Calculated properties

compound; symmetry; system; theory; remark; harmonic mean of the directional hole effective masses [m_e]
trigonal Hf1 O6 Ta1 Y1; P-31c, no. 163; -; r²SCAN; doubtful; 2.067
orthorhombic Br4 Cd1 Na2; Cmmm, no. 65; -; r²SCAN; doubtful; 1.959
monoclinic Mg2 Mo1 O5; C2, no. 5; -; r²SCAN; -; 2.657
cubic Li1 Lu1 Ni1 Pb1; F-43m, no. 216; +0.5% biaxial strain in the (001) plane; LDA; doubtful: the gap is so narrow that the bands may be inverted; 0.226
fcc argon; -; -; LDA; doubtful; 1.830
orthorhombic Mg2 Pb3 S3 Se2; Imm2, no. 44; -; r²SCAN; -; 0.266
monoclinic oxygen; C2/m, no. 12; -; r²SCAN; doubtful; 2.034
triclinic C10H14O4Pt; P-1, no. 2; at 3 GPa; MVS; -; 1.549
rhombohedral barium hexafluoronickelate(IV); R-3m, no. 166; +4.5% biaxial strain in the (0001) plane; r²SCAN; doubtful; 5.843
orthorhombic germyl chloride; Cmc21, no. 36; at 2 GPa; MGGAC; doubtful; 1.228
rhombohedral Cu1 K5 Sb2; R-3m, no. 166; -; GGA-PBEsol; doubtful; 1.044
rhombohedral As2 O8 Sr3; R-3m, no. 166; on the lattice of Sr3Nb2O8; r²SCAN; -; 2.539